Computed values

Crystal, Symmetry, System, Functional, Remark, Result
yttrium-doped tetragonal Hf0.5Zr0.5O2 (space group P42/nmc) with Y on 18.8% of its cation sites and compensating vacancies on 4.69% of its O sites, -, "stress-free, one quasi-random Hf13Zr13Y6O61 cell", r2SCAN+rVV10, "the tetragonal cell is distorted, and is tetragonal only on average; nearer to cubic than to tetragonal", mass per unit volume 7.703 g/cc; effective polar optical phonon frequency 256 cm-1
C interstitial at the asymmetric Σ33 (-2 -13 5)/(-3 -3 2) grain boundary in bcc Mo (misorientation angle 33.6°), -, "site ranked 1 of 76 from the most stable by a learned potential, 0.72 solute atoms per nm²", DFT-PBEsol, not checked against measurements, energy of segregation from the most favorable bulk Mo site (negative for exothermic segregation) -2.26 eV
"supported Pd_5 cluster on bare WC(0001), W-terminated", -, unreacted with the surface, r2SCAN+rVV10, "this method missed its lab check; a larger cell may hold a lower, longer shape", energy of the heaped or upright form less the flat-lying form 2.09 eV
clean (100) surface of TiN, -, "reaction [C4H10O3P]* + Ru(tmm)(CO)3 → [C4H10O3P]Ru(tmm)(CO)2* + CO (Ru(tmm)(CO)3 = tricarbonyl(trimethylenemethane)ruthenium) at a full inhibitor layer of butylphosphonic acid (bound by BuPO3H2 → PC4H10O3* + ½ H2; 5.6 per nm²), less one molecule per cell,, 1.78 nm² cell, gas at 10 Pa", transition-state theory on r2SCAN+rVV10, "not checked against measurements; from a constrained structure, not a true saddle; with estimated vibrations", "log10(A / s⁻¹) for the reaction from the adsorbed state at 250 °C 11.3; log10 of the first-order rate constant for reaction of the adsorbed species, in s⁻¹, at 250 °C -26.7"
"defective monoclinic HfO2 (P21/c) containing non-charge-compensated O vacancies, 1.56% of O sites", -, "clamped to the polar phase's (001) plane at 0% biaxial strain, in its own lowest orientation, Hf32O63 cell", DFT-PBEsol, not checked against measurements, "one third of the trace of the static dielectric tensor at fixed strain 18.3; out-of-plane static dielectric constant (constant strain, long axis parallel to the film normal, twofold axis perpendicular to it) 15.2; orientationally averaged ε_∞ 5.15; lowest principal static dielectric constant at constant strain 14.8; intermediate principal static κ at fixed strain 19.5; largest principal static relative permittivity ε^S 20.6"
low quartz (silica), -, "H_i–Ge_Si center, charge +1, C1 symmetry", HSE06 at r2SCAN's lattice, -, H-O bond distance at the defect in the 72-site cell with one k-point 0.984 Å; H···O separation between the defect's hydrogen atom and the nearest acceptor it points towards in the 72-site cell with a single k-point 2.132 Å
"H-covered Rh(111) at a coverage of 16.1 H atoms/nm², starting from the clean surface", -, "reaction H(g) → H(surface), 0.75 nm² cell", RPBE//r2SCAN+rVV10, r2SCAN+rVV10 missed its lab check; r2SCAN+rVV10's magnetism here may be an artefact, "integral reaction energy at this coverage, averaged from zero coverage -2.60 eV"
the gas-phase reaction SiCl3(NEt2) → SiCl3(NHEt) + C2H4, -, -, ωB97M(2)//PBE0-D3(BJ), not checked against measurements, ΔH_rxn at 298 K 77.7 kJ/mol
amorphous phase of InGaZnO4 (270 K/ps quench), -, O atom (of those within 4 Å) whose 1s level changes most at an O vacancy (charge 0), HSE06 on r2SCAN geometries, such values missed their lab check; a learned potential made the glass; some sites may ionize in a larger cell; some sites aren't minima in HSE06; some sites include a lasting rearrangement of the glass, "¹⁷O C_Q magnitude (mean of 32 sites) 3.82 MHz; ¹⁷O C_Q magnitude (min of 32 sites) 1.35 MHz; largest absolute ¹⁷O quadrupole coupling constant C_Q among 32 sites 6.23 MHz; ¹⁷O C_Q magnitude std. dev. (1σ, 32 sites) 1.41 MHz; site-averaged magnitude of C_Q for ¹⁷O coordinated to 2 Ga and 1 Zn (3 sites) 4.69 MHz; size of the quadrupole coupling C_Q of ¹⁷O (mean over the 3 sites where it's bonded to 2 In, 1 Ga and 1 Zn) 2.54 MHz"
cubic scandium oxide, "Ia-3, No. 206", "La_Sc defect, on the 8a site with 6 O neighbours at a mean 2.12 Å", r2SCAN with HSE06 band edges + a polaron self-interaction correction, -, "zero-phonon line for electron capture in charge state +1 5.02 eV; d_FC (electron capture, initial charge state +1) 1.21 eV; average vibrational quantum for electron capture by a centre of charge +1 62 meV; lower bound on the electron–phonon coupling strength (Huang–Rhys S) for electron capture at defect charge +1 19.6; classical nonradiative multiphonon (NMP) barrier for electron capture in charge state +1 2.98 eV; emission bandwidth at room temperature for electron capture by a center of charge +1 0.71 eV"
wurtzite AlN with Mg on 12.5% of the cation sites and Hf on 12.5% of the cation sites, -, "stress-free, one quasi-random Al36Mg6Hf6N48 cell, single domain", DFT (r2SCAN), not checked against measurements, elastic constant C11 334 GPa; elastic constant C12 140 GPa; elastic constant C13 119 GPa; elastic constant C33 248 GPa; elastic constant C44 107 GPa
amorphous In-Ga-Zn oxide (In:Ga:Zn = 1:1:2), -, "Ga atom (with a share of the trapped electrons; neighbours O at 1.87, 1.87, 2.16 and 2.34 Å; nearest metal Ga at 2.68 Å; 1.59 Å from the defect) at an O vacancy (charge 0; the missing O was bonded to 2 Ga and 1 Zn; nearest metals Ga at 1.6 Å, Ga at 1.6 Å, Zn at 2.4 Å, Zn at 3.2 Å and Zn at 3.6 Å)", LAK on r2SCAN geometries, such values missed their lab check; a learned potential made the glass, ⁷¹Ga quadrupole coupling constant (C_Q) 29.7 MHz; EFG asymmetry parameter η 0.53
polar Pca2₁ Hf0.5Zr0.5O2 with cation-site Ga and anion-site F fractions of 3.12% and 1.56% respectively, -, "stress-free, one quasi-random Zr16Hf15GaO63F cell, uniform polarization reversal through the tetragonal structure", r2SCAN+rVV10, -, average anion displacement relative to the cations 0.547 Å; path-averaged Z* per anion -1.93 e
"Si:ZrO2 (tetragonal P42/nmc, 12.5 cat.% Si, clustered on adjacent cation sites)", -, "stress-free, Zr28Si4O64 cell", DFT-PBEsol, "not checked against measurements; the tetragonal cell is distorted, and is tetragonal only on average", computed band gap (counting any defect levels) 3.69 eV
HfCl4/β-Si3N4(0001) with 6.0 F nm⁻² and 6.0 NH nm⁻², -, "coverage 0.67 per nm², intact", RPA+rSE@PBEsol//r2SCAN+rVV10, not checked against measurements, ΔE_ads (negative means binding) -0.65 eV
"splitting of an adsorbed H2 molecule into 2 H adatoms on Si-precovered Ir(111), Si coverage 16.5 nm⁻²", -, 1.03 nm² cell, r2SCAN+rVV10//rev-vdW-DF2, the same calculation in rev-vdW-DF2 missed its lab check on clean surfaces' barriers; the layer has a lower arrangement that the search missed; the layer is metastable, "reverse barrier height, E_b,rev, from products at infinite separation on the surface 2.09 eV; apparent activation energy relative to the gas-phase reactant 0.69 eV"
reaction AlH(acac)* → AlH* + acac* on Al-terminated RuAl(100), -, acac: acetylacetonate, rev-vdW-DF2, this method missed its lab check; an earlier saddle may be higher; the saddle is mainly another motion than the bond's breaking, activation energy from the adsorbed reactant 1.62 eV
hydroxyl-covered monoclinic HfO2(001) with a bridging OH density of 7.6 × 10¹⁴ cm⁻², -, "Hf atom (in Cl3Hf; bonded to 3 Cl, and to 3 O of the surface) of the adsorbed product of the step O-H* + HfCl4 → O-HfCl3* + HCl, coverage 0.95 per nm²", PBEsol ΔSCF on r2SCAN+rVV10 geometries, "its lab check passed, but had no case like this; its calibration, in a metal, may not carry over; the product may have lower forms; less sure for a transition metal in a compound", "Hf 4f7/2 binding energy (referenced to the vacuum level of the adsorbate-free surface, calibrated to one measured line) 21.50 eV"
transfer of one CH3CH(CH2)CH3 ligand from adsorbed Al(CH3CH(CH2)CH3)2 to the Al/Ni-terminated NiAl(110) surface to leave adsorbed Al(CH3CH(CH2)CH3), -, -, rev-vdW-DF2, this method puts whole depositions too far uphill, energy of reaction with all species adsorbed separately 0.37 eV
surface reaction SiH3OC(CH3)(CHC(CH3)(O))_ads → acac_ads + SiH3_ads on Cu(111), -, acac: acetylacetonate, optB88-vdW//rev-vdW-DF2, the same calculation in rev-vdW-DF2 missed its lab check; it probably has a faster way to split, apparent activation energy relative to the gas-phase reactant -0.16 eV
amorphous Ga2O3, -, "O atom (neighbours Ga at 1.86 Å (which has 5 O), Ga at 1.89 Å (4 O), Ga at 1.91 Å (5 O); 2.31 Å from the defect) at an O vacancy (charge +2; the missing O was bonded to 4 Ga; nearest metals Ga at 1.9 Å, Ga at 2.1 Å, Ga at 2.4 Å, Ga at 2.6 Å and Ga at 3.1 Å), 1 eV broadening, energy scale calibrated to ZnO's measured peak", LAK with a full core hole on r2SCAN geometries, not checked against measurements; a learned potential made the glass, σ_abs at the only O K-edge peak 1.37 Mb
polar orthorhombic (Pca21) ZrO2 with Mg on 3.12% of the cation sites and compensating vacancies on 1.56% of the O sites, -, "(001) film at +2% biaxial strain, one quasi-random Zr31MgO63 cell, uniform polarization reversal with the polar and spacer layers swapping roles", DFT (LDA), not checked against measurements, "energy barrier for polarization reversal 24.5 meV per formula unit; energy difference between the reversed and initial states at fixed dopant positions 14.7 meV per formula unit; spontaneous polarisation along c, taken as half the switched charge 46.3 μC cm⁻²"
amorphous SiC:H dielectric whose H atomic fraction is 42% (represented by Si40C44H60), -, "one HCl molecule, at one cell's bottleneck, centred 1.82 Å from the nearest atom of the undisturbed glass, closest contact H to H 1.23 Å", transition-state theory on r2SCAN+rVV10, "not checked against measurements; the glass is a bond-switching model; for the intact gas, which may also react with the glass; a lower path may be missing; uncertain by an order of magnitude or more; a real film may be far more permeable", "log10(P in mol/m/s/Pa) for the given cell, dilute-gas regime, 25 °C -35.8; log10(P in mol/m/s/Pa) for the given cell, dilute-gas regime, 200 °C -28.4; log10(P in mol/m/s/Pa) for the given cell, dilute-gas regime, 400 °C -24.6"
OH adsorbed on the SiCl-precovered Si-terminated CoSi2(111) surface (5.4 SiCl/nm²), -, 1.12 nm² cell, RPBE//rev-vdW-DF2, the same calculation in rev-vdW-DF2 missed its lab check on clean surfaces, reaction energy of formation from gaseous H2O and gaseous H2 -0.36 eV; change in E_ads with respect to the pristine surface (positive = less strongly bound) 0.03 eV